Simulation summary

LAK ΔSCF on r2SCAN geometries gives a Ti atom (bonded to 5 N at 2.00 to 2.13 Å and 1 F at 2.17 Å; bonded to the added F; 4.1 Å into the electrode from the electrode's outer plane) at interstitial F (2.3 Å into the electrode from the electrode's outer plane) in a stack of amorphous HfO2 between TiN(001) electrodes with 5.2 more O per nm² (remark: atoms' shifts narrowly missed their lab check; one small model of the interface; the stack has a lower, rebuilt form; includes a wider rearrangement of the stack; atoms move off their sites; a lower structure may be missing) an EB(Ti 2p, with defect) − EB(Ti 2p, same atom without defect) of -0.09 eV. PBEsol ΔSCF on r2SCAN geometries gives a Ti atom (bonded to 6 N at 1.89 to 2.28 Å; bonded to the added N; in the electrode's outer plane against the amorphous HfO2) at N on O's site (2.0 Å into the amorphous HfO2 from the electrode's outer plane) in a stack of amorphous HfO2 and amorphous SiO2 between TiN(001) electrodes with 1.7 more O per nm² (remark: atoms' shifts narrowly missed their lab check; one small model of the interface) an EB(Ti 2p, with defect) − EB(Ti 2p, same atom without defect) of 0.18 eV, a Ti 2p initial-state shift referenced to the same atom without the defect of -0.13 eV and a final-state (screening) contribution to the Ti 2p binding energy shift relative to the same atom in the defect-free structure of 0.31 eV. HSE06 ΔSCF on r2SCAN geometries predicts that a vacancy of Ti in rutile TiO2 in P42/mnm (charge -4, atom: Ti with 6 O at 1.81 to 2.10 Å, 2.8 Å from the defect) (remark: such values missed their lab check, which had only other elements) has a Ti 2p XPS chemical shift relative to the defect-free host of -0.60 eV. HSE06 ΔSCF on r2SCAN geometries gives titanium-site yttrium in antiferrodistortive SrTiO3 (charge -1, atom: Ti with 6 O at 1.85 to 2.01 Å, 3.9 Å from the defect) (remark: such values missed their lab check, which had only other elements) a Ti 2p XPS chemical shift relative to the defect-free host of -0.11 eV. PBEsol ΔSCF on r2SCAN geometries predicts that a Ti atom (bonded to 3 N at 2.08 to 2.12 Å, 1 H at 2.14 Å and 3 O at 2.20 to 2.44 Å; bonded to the added H; in the electrode's outer plane that the polarization points away from) at interstitial H (2.2 Å into the orthorhombic Hf0.5Zr0.5O2 from the electrode's outer plane that the polarization points away from) in a stack of TiN(111)/Hf0.5Zr0.5O2 (orthorhombic)/TiN(111) + 5.6 O/nm² (remark: atoms' shifts narrowly missed their lab check; one small model of the interface; the oxide has a head-to-head domain wall) has an EB(Ti 2p, with defect) − EB(Ti 2p, same atom without defect) of 0.06 eV, a Ti 2p initial-state shift referenced to the same atom without the defect of 0.13 eV and a final-state (screening) contribution to the Ti 2p binding energy shift relative to the same atom in the defect-free structure of -0.07 eV. LAK ΔSCF on r2SCAN geometries predicts that a Ti atom (bonded to 1 O at 1.85 Å and 5 N at 2.11 to 2.34 Å; 2.0 Å from the defect's centre; in the electrode's outer plane) at an O vacancy (2.0 Å into the monoclinic ZrO2(010) from the electrode's outer plane) in a stack of m-phase ZrO2(010) film between TiN(001) contacts with 5.5 added oxygen atoms per square nanometer (remark: atoms' shifts narrowly missed their lab check; one small model of the interface; includes a wider rearrangement of the stack; atoms move off their sites; the defect has rebonded away from its first site) has an EB(Ti 2p, with defect) − EB(Ti 2p, same atom without defect) of -0.02 eV. r2SCAN ΔSCF gives Ti on Hf's site next to interstitial H in monoclinic HfO2 in P21/c (charge +1, atom: Ti with 7 O at 1.86 to 2.33 Å and 1 H at 2.30 Å, part of the defect) (remark: such values missed their lab check, which had only other elements) a Ti 2p XPS chemical shift vs. Ti on the Hf site (q = 0) of 0.24 eV, an initial-state term of ΔEB(Ti 2p) (reference: Ti on the Hf site, defect charge 0) of 0.22 eV and a final-state relaxation contribution to the Ti 2p BE shift (reference: Ti on the Hf sublattice at charge 0) of 0.02 eV. LAK ΔSCF on r2SCAN geometries gives a Ti atom (bonded to 1 O at 1.90 Å and 6 N at 2.10 to 2.35 Å; bonded to the added O; 4.3 Å into the electrode from the electrode's outer plane) at interstitial O (3.2 Å into the electrode from the electrode's outer plane) in a stack of TiN(001)/amorphous Al2O3/TiN(001) with an excess of 5.2 O atoms nm⁻² (remark: atoms' shifts narrowly missed their lab check; one small model of the interface; the stack has a lower, rebuilt form) an EB(Ti 2p, with defect) − EB(Ti 2p, same atom without defect) of 0.26 eV.